In2AlN2As in Pm, #6 (biaxial ε∥ = +1.6%, (010) plane) was studied in revPBE, where its N(E) within ~0.4 eV of EF equals 0.152 states/eV per atom. Within HSE06@PBE, In3ClBr2 in P-6m2, #187 is found to have a theoretical Eg of 1.4 eV. Within PET-OMat-S (machine-learned potential), Fe3NiB4 in Pm, #6 is found to have a heat of formation of -0.3 eV per atom. Within r2SCAN+rVV10, YSc2InN4 in I4/mmm (+4.5% shear strain between [110] and [001]) is found to have a theoretical Eg of 1.0 eV. Within DFT (LDA), chalcopyrite ZnGeAs2 in I-42d, #122 is found to have an incompressibility of 73 GPa. Within DFT-PBEsol, Al4As3Bi in P3m1, #156 (remark: doubtful) is found to have an elastic constant C44 of 23.94 GPa, a ν_VRH of 0.355, a longitudinal sound velocity vl (polycrystalline) of 4.435 km/s, a polycrystalline shear wave velocity of 2.105 km/s and a Debye temperature from elastic constants of 241.3 K. Within DFT-PBE, Mo3Co in P4/mmm, #123 (lattice fixed to that of Fe3Co) is found to have a N(E) within ~0.2 eV of EF of 1.085 states/eV per atom, a mean Fermi velocity ⟨vF⟩ of 4.000 10⁵ m/s, a DOS spin polarization near EF of -9.71 % and a maximum local spin moment of 0.920 μ_B. Within DFT-r2SCAN, defect chalcopyrite ZnGa2S4 (+0.5% uniaxial deformation along [100]) is found to have a theoretical minimum vertical band gap of 2.925 eV. Within DFT-r2SCAN, rocksalt ZrN in Fm-3m, #225 (remark: without LO-TO splitting) is found to have a highest Γ-point phonon frequency of 488 cm-1. Within DFT (LDA), HfN in P63/mmc, #194 is found to have a unit cell dimension a of 3.100 angstrom, a c lattice constant of 5.349 angstrom, a crystallographic density Dx of 14.36 g/cc and an average distance from each atom to its closest neighbor of 2.234 angstrom. As measured, HfN (Fm-3m) has a density of 13.8 g/cm³. Sr2FeVO6 in P4/mmm, #123 (under 8 GPa pressure) was studied in SevenNet-0 (machine-learned potential), where its cell volume per atom equals 11 Å3/atom. GeSi5 in P3m1, #156 (+2.25% biaxial strain parallel to (0001), zero out-of-plane strain) was studied in DFT-PBEsol (remark: without LO-TO splitting), where its highest Γ-point phonon frequency equals 479 cm-1. Within PET-MAD-S 1.6 (machine-learned potential), GeSiO4 in Cm, #8 (biaxial ε∥ = -1%, (100) plane) is found to have a cell volume per atom of 18 Å3/atom. A two-dimensional crystal of Sn2CO2 (in-plane εxx = εyy = +3%) was studied in DFT-PBEsol, where its average in-plane stress (tensile positive) equals 3.027 N/m. Within DFT-r2SCAN, a sheet of SnGaSbTe4 is found to have a theoretical Eg of 0.0 eV. LiNiO6Cl in P312 (+2% biaxial strain in the (11-20) plane, other dimensions held) was studied in DFT-PBE, where its average distance from each atom to its closest neighbor equals 1.777 angstrom, its d_min(Li–first shell) equals 2.255 angstrom and its longest Li bond length in the first coordination shell equals 2.302 angstrom.